Computed values

Zr impurity in the Σ17 (410)/[001] symmetrical tilt grain boundary of fcc Cu, one solute atom per 0.79 nm² by r²SCAN (remark: not checked against measurements) -> free-surface segregation energy from a substitutional site in bulk Cu (negative if bound) (solute at its most stable site on either fracture surface) -0.54 eV
Mg impurity at the coincidence-matched Cu(111)/Ta(110) (bcc) heterointerface, one solute atom per 0.78 nm², matched at 14:10 surface cells, rotated by 10.2°, Ta strained by 3.1% and -2.7% by r²SCAN (remark: not checked against measurements; an idealized interface, with no sites tried inside the Ta; the conductor would break within itself first) -> free-surface segregation energy from a substitutional site in bulk Cu (negative if bound) (solute on the Ta fracture surface) -0.38 eV
Co at the Cu/TaN coincidence phase boundary, (111) plane of Cu against the N-terminated (0001) plane of WC-type TaN, one solute atom per 0.66 nm², matched at 4:3 surface cells, rotated by 30°, TaN strained by -0.6% and -0.6% by r²SCAN (remark: not checked against measurements; an idealized interface, with no sites tried inside the TaN; the fracture surfaces are metastable) -> free-surface segregation energy from a substitutional site in bulk Cu (negative if bound) (solute on the TaN fracture surface) -0.71 eV